We ran r2SCAN+U shifted to the HSE06 gap on Li$_{2}$CeVO$_{4}$ in #119 and found that its calculated blueshift of the absorption onset from the bandgap is 0.03 eV, its direct-transition absorption onset at α = 10 × 10⁴ cm⁻¹ is 2.26 eV, its absorption coefficient at 589 nm from direct transitions is 1.8 per μm and its ideal solar cell efficiency η (thickness L = 0.5 μm, direct absorption) is 19.3 %.
We ran r2SCAN shifted to the HSE06 gap on Li$_{2}$ErYSe$_{4}$ in #10 (remark: 4f levels left out) and found that its calculated blueshift of the absorption onset from the bandgap is 1.15 eV, its direct-transition absorption onset at α = 10 × 10⁴ cm⁻¹ is 3.61 eV, its absorption coefficient at 589 nm from direct transitions is 0.00 per μm and its ideal solar cell efficiency η (thickness L = 0.5 μm, direct absorption) is 0.8 %.
We ran r2SCAN+rVV10 shifted to the HSE06 gap on C$_{14}$H$_{9}$Cu$_{2}$N$_{5}$S$_{2}$ in #2 and found that its calculated blueshift of the absorption onset from the bandgap is 0.06 eV, its direct-transition absorption onset at α = 10 × 10⁴ cm⁻¹ is 3.54 eV, its absorption coefficient at 589 nm from direct transitions is 0.00 per μm and its ideal solar cell efficiency η (thickness L = 0.5 μm, direct absorption) is 16.3 %.
When Rb$_{2}$HfSeS$_{2}$ in #63 is calculated with r2SCAN+rVV10 shifted to the HSE06 gap, the calculated blueshift of the absorption onset from the bandgap is 0.12 eV, the direct-transition absorption onset at α = 10 × 10⁴ cm⁻¹ is 3.09 eV, the absorption coefficient at 589 nm from direct transitions is 0.00 per μm and the ideal solar cell efficiency η (thickness L = 0.5 μm, direct absorption) is 8.4 %.